Simulation summary

compound & symmetry & theory & result \\
\hline
TaRhGa & P-6m2 & r²SCAN & ε″ (interband, 0.5 eV) 17; ε″ (interband, 0.75 eV) 4.3; ε″ (interband, 1 eV) 6.8; ε″ (interband, 1.25 eV) 11; ε″ (interband, 1.5 eV) 18; ε″ (interband, 2 eV) 19 \\
Ti2AuAl & P4/mmm & r²SCAN & ε″ (interband, 0.5 eV) 33; ε″ (interband, 0.75 eV) 41; ε″ (interband, 1 eV) 28; ε″ (interband, 1.25 eV) 22; ε″ (interband, 1.5 eV) 19; ε″ (interband, 2 eV) 14 \\
C5H6N2O4 & C2/c & r²SCAN+SOC & spin splitting ΔE_VB 0.00 meV; valence-band linear Rashba/Dresselhaus spin-splitting coefficient 0.00 eV Å; conduction band spin-splitting energy 0.00 meV; conduction-band spin-splitting coefficient α 0.00 eV Å \\
VNiAl2 & P4/mmm & r²SCAN & ε″ (interband, 3 eV) 16; ε″ (interband, 5 eV) 9.6 \\